compound; symmetry; system; functional; remark; result
trimolybdenum silicide; Pm-3n, No. 223; one B atom captured by the Mo monovacancy, B next to 2 Si and 6 Mo; r2SCAN; -; "q_Bader(B) -0.80 e; B Bader volume 10.6 Å3"
CoSi; P213; B trapped at a vacancy of Co, B next to 3 Co and 4 Si; r2SCAN; -; "q_Bader(B) -0.77 e; B Bader volume 9.7 Å3"
amorphous Ta40W35Si25 with one W atom replaced by B; -; mean over sites; r2SCAN; a learned potential made the glass; "QTAIM charge of B -1.27 e; Bader volume of B 11.7 Å3; B magnetic moment 0 μ_B; separation of the boron atom from its closest neighbor 2.24 Å"
AlN(0001) with 0.75 ML OH and 0.25 ML H2O together capping every top Al atom; -; B atom (bonded to 3 Cl, and to O of the surface) of intact adsorbed BCl3, coverage 1.00 per nm²; r²SCAN on r²SCAN+rVV10 geometries; "the slab has an unscreened polarization field; the surface is metastable, as it has a lower form; a bond of the surface opens"; "ground-state QTAIM charge of B 2.14 e; atoms-in-molecules (AIM) charge on B with the core vacancy present and its charge counted 1.15 e; adsorbate Bader electron gain in the core-hole state (overstates charge transfer) 0.45"
Ti2AlN; P63/mmc, No. 194; B diffusing interstitially, at the highest saddle for diffusion in three dimensions, B next to 2 N; r2SCAN; -; "q_Bader(B) 0.89 e; B Bader volume 4.9 Å3"
surface-hydroxylated m-HfO2(001) (7.6 OH_br/nm²); -; B atom (bonded to 3 Cl, and to O of the surface) of intact adsorbed BCl3, coverage 0.95 per nm²; r²SCAN on r²SCAN+rVV10 geometries; -; "ground-state QTAIM charge of B 2.13 e; atoms-in-molecules (AIM) charge on B with the core vacancy present and its charge counted 1.04 e; adsorbate Bader electron gain in the core-hole state (overstates charge transfer) 0.47"